Calculated properties

compound	symmetry	case	theory	remark	result
In2Al3PAs4	Cm	(010) surface, 6.1 Å film	TM	-	EA 4.78 eV
Ag$_4$Au$_4$Pt	I4/mmm	-	EAM (force field)	-	volume per atom 16.5 Å³/atom
Mo$_9$W$_2$	C2/m	-	PBEsol	-	volume per atom 15.4 Å³/atom
Li2TeCl6	P-31m	neutral Li vacancy, 27-atom cell, from the pure elements	r2SCAN+D3(BJ)	-	defect formation energy 4.52 eV
mercuric selenide	-	neutral vacancy on the Se sublattice (V$_{Se}$) in a sheet, 32-atom host supercell	r2SCAN	-	thickness t measured between outermost atomic centres 2.923 Å; mean radial shift ⟨Δr⟩ of the defect's first neighbours (negative if inward) -0.245 Å; maximum change in position of a host atom 0.694 Å
TiHfSSe$_3$	Pm	freestanding sheet, 2-layer stack	rVV10	-	D(E) averaged from about 0.2 eV below to about 0.2 eV above E$_F$ 0.151 states/eV per atom
AgAu$_4$Ba$_2$Si$_3$	C222	Ge on the Si site (Ge$_{Si}$) (5-fold site), 1/9 substitution	r2SCAN	-	D(E) averaged from about 0.4 eV below to about 0.4 eV above E$_F$ 0.369 states/eV per atom
W$_3$Ti$_2$	-	(0001)-cut slab, approx. thickness: 9 Å, orientation: {111} (parent cubic basis), substitution: Ta for outermost Ti	PBEsol	-	work function 3.71 eV
Nb$_5$Ta$_4$Ti(110)	P4/mmm	9.3 Å thin film	r2SCAN	-	D(E) averaged from about 0.2 eV below to about 0.2 eV above E$_F$ 1.408 states/eV per atom
TlYGeBr$_6$	-	(11-20)-cut slab, ~14 Å thick, indexed on the ordered crystal's axes	HSE06	-	valence band maximum below the vacuum level 6.91 eV
K2HgGeI6	R3	Au substituting for Hg, 1 in 4	r2SCAN	-	cell parameter a 8.305 Å; cell parameter along the c axis 22.40 Å; average nearest-neighbor distance at the 3-coordinate dopant site 2.676 Å; ΔV/V (per-atom volumes) -3.454 %
Ni$_2$W	P6/mmm	-	HSE06	doubtful: it includes the strain energy of another functional's geometry	E$_f$ 0.14 eV atom⁻¹